crystal & system & functional & remark & ΔE$_{rxn}$ (separated reactants → adsorbed products) [eV] & ΔE$_{r}$ for non-interacting reactants going to non-interacting products [eV] & reaction energy for desorption of the gaseous product [eV] \\
\hline
amorphous HfO2 with 6.7 OH per nm² & reaction O-H* + SiMe2(nOct)(NMe2) → O-SiMe2(nOct)* + HNMe2 (SiMe2(nOct)(NMe2) = (dimethylamino)dimethyl(octyl)silane), 2.39 nm² cell & HSE06-D3(BJ)//r²SCAN+rVV10 & not checked against measurements; one patch of a glass that a learned potential made & -2.12 & -1.41 & 0.70 \\